{"compound": "hexagonal RuCoNi2", "space_group": "P-6m2, #187", "system": "(11-20) surface, 5.1-Å-thick slab", "method": "BEEF-vdW", "magnetic moment [μB/atom]": 0.8}
{"compound": "tetragonal Y5RhAu4", "space_group": "P4/mmm, #123", "system": "(101) surface, 10.3-Å-thick slab", "method": "r²SCAN+SOC", "calculated band gap [eV]": 0.0}
{"compound": "orthorhombic HfNb2Ge", "space_group": "Cmcm, #63", "method": "GGA-PBEsol", "formation energy [eV/atom]": -0.5}
{"compound": "monoclinic In4SiS4", "space_group": "Cc, #9", "system": "O incorporated on the S sublattice (O_S) (site 3 of 4), 1/16 substitution", "method": "HSE06", "calculated widest gap near the Fermi level [eV]": 0.642, "calculated gap between filled and empty levels [eV]": 0.642}
{"compound": "monoclinic MgV3O4F4", "space_group": "Pm, #6", "system": "neutral vanadium vacancy (Vac_V) (next to 6 O), 24 atoms/cell", "method": "r²SCAN", "mean outward shift of the defect site's first shell of neighbours [Å]": 0.180, "largest shift of a host atom [Å]": 0.248}
{"compound": "trigonal ordered W0.25Mo0.75S1.5Te0.5", "space_group": "P3m1, #156", "system": "Fe incorporated on the Mo sublattice (Fe_Mo) (site 3 of 3), 8.33% Fe doping", "method": "r²SCAN+rVV10", "remark": "doubtful: the moment doesn't fit the electron count, so bands are partly filled on this k-mesh", "net spin moment of the cell [μB]": 2.125, "largest spin moment on one atom [μB]": 2.610}
{"compound": "orthorhombic TaAu5", "space_group": "Amm2, #38", "system": "neutral Au vacancy (V_Au) (site 3 of 5), 36 atoms/cell", "method": "HISS", "density of states within about 0.4 eV of the Fermi level [states/eV per atom]": 0.393}
{"compound": "K4ThO4", "space_group": "C2/m", "system": "(010) surface, 3.7 Å film", "method": "GGA-PBEsol", "ionization potential [eV]": 2.5}